First-principles data

r²SCAN+rVV10 gives the reaction ZrCp(NMe2)3 → C11H22N3Zr* + H* (by C-H scission; ZrCp(NMe2)3 = (cyclopentadienyl)tris(dimethylamido)zirconium) at a full inhibitor layer of aniline (bound by aniline → C6H6N* + ½ H2; 2.7 per nm²), less one molecule per cell, on clean W(110) surface (1.48 nm² cell) (remark: not checked against measurements) a TS energy relative to separated reactants of -0.96 eV, a transition-state energy relative to the adsorbed state of 0.81 eV, an inhibitor-induced shift in transition-state energy (inhibited minus uninhibited surface, each at its best site) of 2.56 eV and a ΔE, separated reactants → adsorbed products of -1.92 eV.
transition-state theory on r²SCAN+rVV10 gives the reaction O-H* + Hf(NMe2)4 → O-Hf(NMe2)3* + HNMe2 (Hf(NMe2)4 = tetrakis(dimethylamido)hafnium) at a full inhibitor layer of (dimethylamino)dimethyl(octyl)silane (bound by SiMe2(nOct)(NMe2) + H* → SiC10H23* + C2H7N; 2.8 per nm²), less one molecule per cell, on amorphous SiO<sub>2</sub> with 4.1 OH/nm² (1.45 nm² cell, gas at 10 Pa) (remark: not checked against measurements; one patch of a glass that a learned potential made; the reference layer relaxed to a lower form; the slab has a lower form; with estimated vibrations) an Arrhenius activation energy of the surface reaction starting from the adsorbed state at 250 °C of 0.60 eV, a log₁₀ of the Arrhenius prefactor for the surface reaction starting from the adsorbed state, in s⁻¹, at 250 °C of 8.9, a lg(k/s⁻¹) for the reaction starting from the adsorbed state, 250 °C of 3.1, a log10(k_−1/s⁻¹) for the reverse step at 250 °C of 2.0 and a log10 of the reaction probability per impingement at T = 250 °C of -8.8.
rev-vdW-DF2//r²SCAN+rVV10 gives MoO2Cl2 adsorbed on a full inhibitor layer of pyridine (bound by pyridine → C5H4N* + ½ H2; 4.6 per nm²) on clean Mo(110) surface (1.54 nm² cell) (remark: not checked against measurements; it binds more strongly between the inhibitors; the adsorbed precursor is ionized, so this holds only at about one per cell) an adsorption energy of the intact molecule, negative when bound of -1.03 eV.
r²SCAN+rVV10 gives the reaction MoCl5 → MoCl4* + Cl* at a full inhibitor layer of 3-hexyne (bound by hexyne + H* → C6H11*; 2.7 per nm²), less one molecule per cell, on native oxide of tungsten, modeled as amorphous WO<sub>3</sub> with 4.1 OH per nm² (1.46 nm² cell) (remark: not checked against measurements; one patch of a glass that a learned potential made) a TS energy relative to separated reactants of -0.08 eV, a transition-state energy relative to the adsorbed state of 0.85 eV, an inhibitor-induced shift in transition-state energy (inhibited minus uninhibited surface, each at its best site) of 0.66 eV and a ΔE, separated reactants → adsorbed products of -1.09 eV.
transition-state theory on HSE06-D3(BJ)//r²SCAN+rVV10 gives (cyclopentadienyl)tris(dimethylamido)hafnium adsorbed on chlorinated (-111) surface of monoclinic HfO<sub>2</sub> with terminal and bridging Cl coverages of 2.3 and 6.9 nm⁻², respectively (1.31 nm² cell) (remark: not checked against measurements; includes the strain of a crowded layer) an Arrhenius parameter E<sub>a</sub> of molecular desorption at 250 °C of 0.82 eV, a log10 of the rate coefficient for molecular desorption in s⁻¹ at 150 °C of 9.2, a log10 of the rate coefficient for molecular desorption in s⁻¹ at 250 °C of 11.0 and a log10 of the rate coefficient for molecular desorption in s⁻¹ at 350 °C of 12.3.
transition-state theory on optB88-vdW//r²SCAN+rVV10 predicts that bis(ethylcyclopentadienyl)ruthenium adsorbed on a full inhibitor layer of pyridine (bound by pyridine → C5H4N* + H*; 2.0 per nm²), less one molecule per cell, on a-MoO<sub>3</sub> with 4.1 OH/nm² (Mo native oxide model) (1.46 nm² cell, gas at 10 Pa) (remark: not checked against measurements; one patch of a glass that a learned potential made; with estimated vibrations) has a log10 θ<sub>mol</sub>,eq (fractional, non-reactive) at 250 °C of -3.8.
transition-state theory on HSE06-D3(BJ)//r²SCAN+rVV10 gives bis(ethylcyclopentadienyl)ruthenium adsorbed on hydroxylated hexagonal La2O3(0001), with 10.0 OH per nm² (1.20 nm² cell, gas at 10 Pa) (remark: not checked against measurements; the slab has a lower form; the surface has many forms, and lower ones may exist) a log10 θ<sub>mol</sub>,eq (fractional, non-reactive) at 250 °C of -2.7.
transition-state theory on r²SCAN+rVV10 gives the reaction Ru(cymene)(chd·H)* + H2 → RuH(cymene)(chd·H)* + H* (with that H on an atom that held the fragment) on amorphous Si3N4 with 4.3 NH2 and 4.3 NH per nm², carrying the product of N-H* + Ru(cymene)(chd) → N-Ru(cymene)(chd·H)* (1.16 nm² cell, gas at 10 Pa) (remark: not checked against measurements; a lower path may exist; its edge-sharing tetrahedra may be unusually reactive; one patch of a glass that a learned potential made; the reference surface relaxed to a lower form; the slab has a lower form; the surface rearranged as it relaxed; with estimated vibrations) a log₁₀ of the Arrhenius prefactor for the surface reaction starting from the adsorbed state, in s⁻¹, at 250 °C of 11.5 and a lg(k/s⁻¹) for the reaction starting from the adsorbed state, 250 °C of 2.1.
transition-state theory on optB88-vdW//r²SCAN+rVV10 gives the reaction MoOF3* + H2 → MoHF3(OH)* on amorphous Al2O3 with 7.2 OH per nm², carrying the product of O-H* + MoOF4 → O-MoOF3* + HF (1.11 nm² cell, gas at 10 Pa) (remark: not checked against measurements; a lower path may exist; one patch of a glass that a learned potential made; the product can fall back, so it assumes a further step that takes 1 s; the slab has a lower form; with estimated vibrations) a log10(r<sub>net</sub> / s⁻¹) per site at 150 °C, competing reactions neglected of -25.3, a log10(r<sub>net</sub> / s⁻¹) per site at 250 °C, competing reactions neglected of -22.7, a log10(r<sub>net</sub> / s⁻¹) per site at 350 °C, competing reactions neglected of -20.9 and a log10(r<sub>net</sub> / s⁻¹) per site at 450 °C, competing reactions neglected of -19.7.
rev-vdW-DF2//r²SCAN+rVV10 gives the reaction C7H5O* + H2 → benzaldehyde + H* at a full inhibitor layer of benzaldehyde (bound by benzaldehyde → C7H5O* + ½ H2; 2.5 per nm²) on clean Ru(0001) surface (1.57 nm² cell) (remark: r2SCAN+rVV10 missed its lab check on layers' densities and losses; includes a rearrangement of the surface) a transition-state energy relative to the adsorbed state of 0.08 eV.
transition-state theory on optB88-vdW//r²SCAN+rVV10 gives the reaction C4H4N* + H2 → pyrrole + H* at a full inhibitor layer of pyrrole (bound by pyrrole → C4H4N* + ½ H2; 3.9 per nm²) on bare TiN(100) slab (1.78 nm² cell, gas at 10 Pa) (remark: r2SCAN+rVV10 missed its lab check on layers' densities and losses) an E<sub>a</sub> for desorption of the gaseous product (Arrhenius, 250 °C) of 0.75 eV and a log10 k<sub>des</sub> (k<sub>des</sub> in s⁻¹) for the gaseous product at 250 °C of 10.4.
ωB97M-V//r²SCAN+rVV10 gives the reaction Si-H* + Hf(MeCp)2Me(OMe) → Si-OMe* + HfH(MeCp)2Me (Hf(MeCp)2Me(OMe) = methoxo(methyl)bis(methylcyclopentadienyl)hafnium) on 2×1-reconstructed Si(100) with both atoms of each dimer terminated by one H apiece (1.18 nm² cell) (remark: r2SCAN+rVV10 missed its lab check on barriers; a higher saddle may lie on the way; an unconfirmed saddle) a transition-state energy relative to the adsorbed state of 1.41 eV and a TS energy relative to separated reactants of 0.56 eV.
transition-state theory on r²SCAN+rVV10 predicts that the reaction Ru(tmm)(CO)3 → Ru(CO)3* + tmm* (Ru(tmm)(CO)3 = tricarbonyl(trimethylenemethane)ruthenium) on clean Cu(110) surface (1.08 nm² cell, gas at 10 Pa) (remark: this method missed its lab check on sticking probabilities; a higher saddle may lie on the way; crowded by its periodic images; the adsorbed molecule has a nearly broken bond) has an Arrhenius activation energy of the surface reaction starting from the adsorbed state at 250 °C of 0.39 eV, a log₁₀ of the Arrhenius prefactor for the surface reaction starting from the adsorbed state, in s⁻¹, at 250 °C of 13.7, a lg(k/s⁻¹) for the reaction starting from the adsorbed state, 250 °C of 10.0 and a log10(forward TOF / s⁻¹) at 250 °C, without the back reaction of 4.2.
rev-vdW-DF2//r²SCAN+rVV10 gives the reaction MoF6 → MoF4* + F* + F* on bare Ta(110) (1.23 nm² cell) (remark: not checked against measurements; a structure isn't fully relaxed; its electronic state is in doubt; other bonds change too) an E(adsorbed products) − E(separated reactants), with the surface annealed of -7.10 eV.
r²SCAN+rVV10 gives the reaction Ru(EtCp)2 → C14H17Ru* + H* (by C-H scission; Ru(EtCp)2 = bis(ethylcyclopentadienyl)ruthenium) at a full inhibitor layer of aniline (bound by aniline → C6H6N* + H*; 2.7 per nm²), less one molecule per cell, on NiSi(010) without adsorbates, in the Pnma convention that takes b as the shortest axis (1.13 nm² cell) (remark: the slab has a lower form) a q<sub>B</sub>(reacting Ni, TS) from Bader charge analysis of 0.02 e, a q<sub>B</sub>(reacting C, TS) from Bader charge analysis of -0.27 e and a q<sub>B</sub>(reacting H, TS) from Bader charge analysis of -0.05 e.
HSE06-D3(BJ)//r²SCAN+rVV10 predicts that the reaction Ru(cymene)(chd) → C16H21Ru* + H* (by C-H scission, and then H2O leaves to the gas, taking the surface's OH with it; Ru(cymene)(chd) = (1,3-cyclohexadiene)(p-cymene)ruthenium) on Cu2O(100) with 5.6 bridging OH per nm² (a model of copper's native oxide) (1.43 nm² cell) (remark: r2SCAN+rVV10 missed its lab check on barriers; a lower path may exist; crowded by its periodic images) has a transition-state energy relative to the adsorbed state of 1.73 eV.